First-principles data

According to r2SCAN+rVV10, monoclinic Tl2TcCl4F2 (C2/m, no. 12) has a largest local spin moment inside an integration sphere of 1.62 Bohr magnetons.